{"compound": "a shorted capacitor of polar (Pca21) HfO2 (001) between Ti-ended TiN(111) electrodes", "system": "8 cation planes thick, rock-salt TiN strained to fit the film, abrupt single-domain model, polarization counted from cubic fluorite, with 1 O removed for each outermost cation at its top interface, polarized toward the top interface", "method": "spin-polarized r²SCAN+rVV10 on geometries relaxed without spin", "remark": "not checked against measurements; an energy is sensitive to spin; includes any change in the interface's reconstruction", "ΔE vs. stoichiometric interface (ref. O2, 0 K, no correction) [eV per O removed]": 5.66}